Computed values

Calculations on a Ga atom (bonded to 4 O; 3.71 Å from the defect) at interstitial H (charge -1; as H on metal; nearest metals In at 1.7 Å, Ga at 3.1 Å, Ga at 3.5 Å, Zn at 3.7 Å and Ga at 3.7 Å) in InGaZnO4 (amorphous, low density, 5.24 g/cm³) with HSE06 on r²SCAN geometries (remark: such values missed their lab check; a learned potential made the glass; usually not the lowest form at this charge; the sign means little, as η is near 1) yield a gallium-71 quadrupolar coupling C_Q of 29.9 MHz.